Simulation summary

At the r2SCAN+rVV10 level, the reaction BH3(g) → BH2* + H* (dissociative adsorption; BH2 goes to the Ge atom and H to the Si atom) at neighbouring atoms of two dimers in one row (bare Si and bare Ge) on clean Si(001)-(2×1) (2.36 nm² cell) (remark: this method missed its lab check on barriers; a higher saddle may lie on the way; the saddle covers only a later part of the step; the saddle covers only part of the step) shows a reverse barrier height Eb,rev of 0.38 eV.